H interstitial near the m-HfO₂(001)/a-SiO₂ interface, 2.3 Å deep in monoclinic HfO₂ as measured from interface 2, binding 1 O when charged +1 and 2 Hf when charged -1 by hybrid DFT (HSE06) (remark: one site in one model; shallow levels aren't counted; its depth differs with its charge) → thermodynamically stable charge state at E_F = E_VBM of monoclinic HfO₂ 1 e, stable charge state for a Fermi level at the conduction band bottom of monoclinic HfO₂ -1 e